First-principles data

An In atom (bonded to 5 O and 1 H; to 5 O without the defect; 2.03 Å from the defect) at interstitial H (charge -1; as H on metal; nearest metals In at 1.8 Å, In at 2.0 Å, Zn at 2.4 Å, Zn at 2.7 Å and In at 3.2 Å) in amorphous In-Ga-Zn-O (In:Ga:Zn = 2:1:2) was studied in HSE06 on r2SCAN geometries (remark: such values missed their lab check, which had only other elements; a learned potential made the glass; usually not the lowest form at this charge), where its QCC C_Q for In-115 equals -89 MHz.
Within DD-PBE0 on HSE06 geometries, the boron–boron complex (B_Mg–B_Mg) in magnesium oxide (charge +1, spin 1/2, about C2 symmetry, nucleus: O with 6 Mg at 2.08 to 2.20 Å, 2.79 Å from the atom with the most spin, mean of 2 alike) (remark: this charge is never the stable one) is found to have a ¹⁷O A_iso of -1.58 MHz, a ¹⁷O anisotropic HFCC A_aniso (A∥ = A_iso + 2A_aniso) of -0.32 MHz, a C_Q(¹⁷O) of 0.65 MHz and an atomic spin population (Voronoi partitioning) of 0.000 electrons.
Rhenium replacing titanium in tetragonal strontium titanate (I4/mcm) (charge 0, spin 3/2, about C4h symmetry) was studied in PBEsol on HSE06 geometries (remark: some of the distortion may be the host's own), where its total net spin on oxygen atoms equals 0.70 electrons, its total net spin on rhenium atoms equals 1.47 electrons, its total net spin on strontium atoms equals 0.04 electrons and its total net spin on titanium atoms equals 0.79 electrons.
The sulfur–platinum complex (S_Si–Pt_Si) in silicon (charge +1, spin 1/2, about C1 symmetry, nucleus: Si with 4 Si at 2.35 to 2.36 Å, 5.94 Å from the atom with the most spin) was studied in DD-PBE0 on HSE06 geometries, where its atomic spin population (Voronoi partitioning) equals 0.033 electrons.
The reaction O-H* + SiH3(NiPr2) → O-SiH3* + HNiPr2 (first ligand exchange) on α-quartz SiO2(10-10) with 7.6 vicinal silanols per nm² (periodic surface cell, 1.31 nm²) was studied in r2SCAN+rVV10 (remark: not checked against measurements), where its reactant adsorption energy (negative if bound) equals -0.76 eV, its reaction energy after desorption of the gaseous product, relative to the separated reactants equals -0.65 eV, its pre-desorption reaction energy, from separated reactants to adsorbed products equals -1.00 eV and its desorption energy of the gaseous product equals 0.35 eV.
Carbon replacing oxygen in ceria (CeO2) was studied in r2SCAN with HSE06 band edges (remark: a charge may not be stable; r2SCAN misplaces the host's 4f levels; an unsure finite-size correction; the host's gap may be too narrow), where its transition level ε(+6/+4) measured from the VBM equals 2.52 eV and its transition level ε(+6/+4) measured down from the CBM equals 1.11 eV.
Within PBEsol, H diffusion along the coincidence interface of Ru(0001) with Al-terminated α-Al2O3(0001) (3:1 coincidence cell, rotation angle 30°, Al2O3 strained by -1.6% and -1.6%) (remark: the same calculation in r2SCAN missed its lab check; an idealized interface; the cell's two interfaces act on each other across the thin layer) is found to have an excess energy of H on a substitutional site over the most favorable H configuration there of 1.04 eV.
The removal of one surface atom as Rh(g) on I-covered Rh(111) at a coverage of 5.4 I atoms/nm², starting from the clean surface (0.75 nm^2 surface supercell) was studied in r2SCAN+rVV10 (remark: not checked against measurements; an upper bound; r2SCAN+rVV10's magnetism here may be an artefact), where its energy of removal at the most favourable site found, using surface ligands where any are needed equals 6.87 eV.
The hydrogen–sulfur complex (H_i–S_O) in m-hafnium oxide (charge 0, spin 1/2, on the O site with 3 Hf at a mean 2.08 Å, about C1 symmetry, nucleus: Hf with 1 H at 1.98 Å, 6 O at 2.05 to 2.39 Å and 1 S at 2.39 Å, 1.98 Å from the atom with the most spin) was studied in r2SCAN on HSE06 geometries (remark: this charge is never the stable one), where its atomic spin population (Voronoi partitioning) equals 0.104 electrons.
Barium replacing molybdenum in 2H-molybdenum ditelluride was studied in r2SCAN+rVV10 with HSE06 band edges (remark: a charge may not be stable; a further charge may be stable), where its max. stable charge state q equals 1 e.
Within RPBE//rev-vdW-DF2, Co(acac)2 adsorbed on Si-terminated CoSi2(111) precovered with 4.0 CH3 per nm² (1.49 nm² cell, acac: acetylacetonate) (remark: the same calculation in rev-vdW-DF2 missed its lab check on clean surfaces; the surface itself rearranges) is found to have an E_ad (negative = bound) of 1.58 eV.
gaseous Hf(OEt)4 (name: tetraethoxohafnium) was studied in binary-encounter-Bethe (BEB) theory on G0W0 levels//ωB97X-D3(BJ) (remark: not checked against measurements), where its total ionization cross section at an incident electron energy of 70 eV equals 35.5 Å², its total ionization cross section at an incident electron energy of 100 eV equals 35.0 Å², its total ionization cross section at an incident electron energy of 200 eV equals 28.3 Å², its total ionization cross section at an incident electron energy of 500 eV equals 16.9 Å² and its total ionization cross section at an incident electron energy of 1000 eV equals 10.3 Å².
Within HSE06, extra O atom at an interstitial site near the amorphous SiO2/amorphous InGaZnO4 interface (amorphous InGaZnO4 side of interface no. 1, distance 5.7 Å, bonding environment (1 In, 1 O, 1 Zn) for q = +2 and (2 Ga, 1 In, 1 Zn) for q = -2) (remark: one site in one model; its depth differs with its charge; this method missed its lab check) is found to have an A_iso(17O) of the atom with the highest spin population, q = +1 of -50.2 MHz.
An O atom (neighbours Ga at 1.87 Å (which has 4 O), Zn at 2.09 Å (4 O), In at 2.15 Å (5 O), In at 2.27 Å (6 O); 2.25 Å from the defect) at an O vacancy (charge +2; the missing O was bonded to 2 In, 1 Ga and 1 Zn; nearest metals In at 2.0 Å, Zn at 2.1 Å, Ga at 2.3 Å, In at 2.8 Å and In at 2.8 Å) in a-InGaZnO4 cooled at a rate of 3 × 10¹² K/s was studied in LAK with a full core hole on r2SCAN geometries (remark: such values missed their lab check; a learned potential made the glass; includes a lasting rearrangement of the glass), where its E_onset(with defect) − E_onset(without defect) for the same atom's O K-edge absorption equals 0.41 eV and its defect-induced shift of the same atom's O K-edge absorption centroid equals -0.21 eV.
Within HSE06 ΔSCF, a Si atom (bonded to 4 O at 1.61 to 1.67 Å; 2.6 Å from the defect's centre; 0.2 Å into the amorphous HfO2 from the interface) at interstitial H (charge +1; 0.9 Å into the amorphous SiO2 from the interface) in a stack of amorphous HfO2 on amorphous SiO2 (remark: atoms' shifts narrowly missed their lab check; one small model of the interface; the frozen core made Si's shifts 12% too large in test molecules; includes this model's interface dipole) is found to have a Si 2p CLS vs. mean BE inside defect-free a-SiO2 of 0.14 eV.
the aqueous cleavage of the Si-O bond of Si(CH3)2(OH)-OSiH3 (a cluster model of a low-k organosilicate) by H2PO4⁻ (3 further explicit waters, etchant at 1 mol/L, associative path) was studied in r2SCAN-D4/SMD//B3LYP-D4 (remark: this method missed its lab check), where its ΔG(separated reactants → reactant complex) at 25 °C equals 7.0 kJ/mol, its Gibbs energy change from the separated reactants to the first intermediate (adduct) at 25 °C equals 87.0 kJ/mol, its Gibbs free energy change from the isolated reactants to the second transition state (hydrogen transfer) at 25 °C equals 87.8 kJ/mol, its Gibbs free energy of the second intermediate (adduct) relative to the separated reactants at 25 °C equals 70.2 kJ/mol, its ΔG‡ for Si-O bond cleavage via TS3 measured from the separated reactants at 25 °C equals 90.6 kJ/mol and its G(product complex) − G(separated reactants) at 25 °C equals 16.9 kJ/mol.
Within r2SCAN ΔSCF on r2SCAN+rVV10 geometries, a Cl atom (bonded to Si) of intact adsorbed Si2Cl6 on clean, distorted cubic TaN(100) surface (θ = 0.65 nm⁻²) (remark: not checked against measurements; the thin slab distorts; the surface is metastable, as it has a lower form; partly dissociated, with a bond stretched by over 18%; the slab is probably too thin, so it may be 0.4 eV off; a charge-transfer final state, so the main line may lie higher) is found to have a Cl 2p3/2 binding energy shift relative to Cl bonded to Si in gas-phase Si2Cl6 (work function of the adsorbate-free surface added) of -3.34 eV and an electronic relaxation part of the work-function-corrected chlorine 2p3/2 XPS shift vs. Cl attached to Si in Si2Cl6 vapour (Φ of the adsorbate-free surface added) of -2.03 eV.
Within r2SCAN+rVV10, Te adsorbed on free-standing single-layer 2H-WSe2 (remark: not checked against measurements) is found to have a binding energy of the free neutral atom to the sheet (positive if bound) of 0.87 eV.
A Cl atom (in ClGa; bonded to Ga, and to Ti of the surface) of reacted GaCl3 (split into ClGa (on Ti) and 2 × Cl (on Ti)) on clean TiN(100) (θ = 0.86 nm⁻²) was studied in RPBE ΔSCF on r2SCAN+rVV10 geometries (remark: its lab check passed, but had no case like this; other products may be lower), where its binding energy of the Cl 2p3/2 photoemission line (zero at the Fermi level, calibrated using one measured line) equals 198.59 eV.
Within r2SCAN+rVV10, a freestanding Hf0.5Zr0.5O2 membrane with (101) faces and 8 cation layers, derived from the polar oIII polymorph (Pca2_1) (P ∥ c, Hf/Zr layer-ordered, ε = +1.5% biaxial, 1 OH⁻ on the +P face and 1 H⁺ on the −P face per 38 Å²) (remark: not checked against measurements; the bare film is only metastable) is found to have a ΔE_rxn per pair of charges added to the faces (clean-slab reference, H2O consumed, exothermic if negative) of -2.891 eV.
Within ωB97M-V/SMD//B3LYP-D4, the first-formed intermediate of the etch step in which aqueous H2PO4⁻ breaks the Si-N linkage of the silicon nitride model compound Si(NHSiH3)F2-NHSiH3 (3 further explicit waters, etchant at 1 mol/L, associative path; at this point: adduct) is found to have a Si-N WBO (bond to leaving group) of 0.72, an IAO atomic charge at the Si centre of 1.85 e, an IAO charge q(N) of the leaving atom of -1.17 e and a Si-O Wiberg bond order (new bond) of 0.59.
Within r²SCAN, the titanium–nitrogen complex (Ti_In–N_O) in bixbyite indium oxide (Ia-3) (charge +3, C1 symmetry, atom: the defect's N, with 1 O, 1 Ti and 1 In as neighbours) is found to have a single-atom spring constant k_max along the stiffest direction with all other atoms clamped of 32.6 eV/Å², an on-site IFC (intermediate axis, other atoms fixed) of 14.8 eV/Å² and an on-site force constant along the softest direction (all other atoms fixed) of 2.29 eV/Å².
Within PBE0-D3(BJ)//ωB97X-D3(BJ), gaseous NiH(iPr-amd) (name: (N,N'-diisopropylacetamidinato)hydridonickel) (remark: the singlet is spin-contaminated, so the true gap may differ much) is found to have a singlet–triplet electronic energy gap (E_S − E_T) of 0.28 eV.
Within HISS, Ti on Al's site next to interstitial H in wurtzite AlN (P63mc) (net spin 1 μB at charge +1 and 0 μB at charge 0, in a metastable form at charge +1) (remark: one charge is never the lowest (negative U); such values missed their lab check) is found to have a PL FWHM (0 K, electron capture, initial charge +1) of 0.82 eV.
substitutional C on the Si site near the Al2O3/4H-SiC(0001) interface (1.0 Å into 4H-SiC from interface 1, the Si face (0001) against Al2O3, site bonded to 3 C + 1 O) was studied in HSE06 (remark: one site in one model; includes a wider rearrangement of the stack; not converged with the cell's size; an unsure charge correction; this method missed its lab check), where its effective U for charge state -1 equals -2.13 eV.
The indium–fluorine complex (In_Ga–F_N) in gallium nitride (charge +2, atom: In with 3 N at 2.06 to 2.07 Å and 1 F at 2.27 Å, part of the defect) was studied in HSE06 ΔSCF on r2SCAN geometries (remark: such values missed their lab check, which had only other elements), where its In 3d BE shift referenced to the indium-on-gallium defect with charge 0 equals 1.60 eV.
Within HSE06 on r2SCAN geometries, Co_i in amorphous TeO2 (+2 charge state, Fermi level at the middle of the gap, averaged over supercells using the most stable site in each) (remark: not checked against measurements; a learned potential made the glass) is found to have an E_sol vs. isolated Co atom of -4.82 eV.
Within rev-vdW-DF2, the O in-diffusion saddle point at the (10-10)-oriented Ru surface (14.4 oxygen atoms per square nanometre adsorbed (10 per cell), the most weakly bound one between its most stable site up to 2.15 Å deep and its most stable site 2.15 to 4.3 Å deep, the others staying on the surface) is found to have a maximum host-atom displacement induced by all O atoms in the cell of 0.63 Å and a host-lattice strain energy per cell due to all O atoms of 3.73 eV.
Within r²SCAN, a Zn atom (bonded to 5 O; to 4 O without the defect; 2.41 Å from the defect) at interstitial H (charge -1; as a hydroxyl; nearest metals Zn at 2.4 Å, Zn at 2.6 Å, Ga at 2.7 Å, In at 2.7 Å and In at 3.0 Å) in amorphous In-Ga-Zn oxide (In:Ga:Zn = 3:2:1) (remark: such values missed their lab check; a learned potential made the glass; metals trap two of the electrons, and in HSE06 such forms are almost never as stable as charge +1; includes a lasting rearrangement of the glass) is found to have a C_Q(⁶⁷Zn) of 16.7 MHz and a quadrupole asymmetry parameter η of 0.82.
The reaction NH3(g) + CH3* → NH2* + CH4(g) (exchange with a surface group; the molecule's H atom bonds to the surface group's C atom, and the rest of the molecule stays on the surface) at a surface B atom next to N on otherwise uncovered (10-10) surface of GaN (neighbouring N site occupied by H, cell area 1.32 nm²) was studied in RPBE//r2SCAN+rVV10 (remark: not checked against measurements), where its reactant adsorption energy (negative if bound) equals -1.00 eV, its reaction energy after desorption of the gaseous product, relative to the separated reactants equals -0.81 eV, its pre-desorption reaction energy, from separated reactants to adsorbed products equals -0.70 eV and its desorption energy of the gaseous product equals -0.11 eV.
a short-circuited RuO2(100)/Hf0.5Zr0.5O2(001)/RuO2(100) capacitor with a polar Pca2_1 film and O-terminated electrodes (8 cation planes thick, ordered alloy, rutile RuO2 strained to fit the film, abrupt single-domain model, polarization counted from cubic fluorite, with 1 O removed for each outermost cation at its top interface, polarized away from the top interface) was studied in LDA on r2SCAN+rVV10 geometries (remark: the same calculation in HSE06 missed its lab check; an electrode reconstructed; sensitive to spin), where its electron barrier height for polarization directed away from the interface equals 1.86 eV, its electron Schottky barrier height with polarization pointing toward the interface equals 1.44 eV, its hole barrier Φ_h at the interface with negative bound polarization charge equals 2.12 eV and its hole Schottky barrier height with polarization pointing toward the interface equals 2.54 eV.
Within r2SCAN + T-matrix, a substitutional ruthenium atom in diamond (carbon) (uncharged) (remark: not checked against measurements) is found to have a lowest phonon scattering resonance frequency (sharp or broad) from phase-shift analysis of 6.5 THz.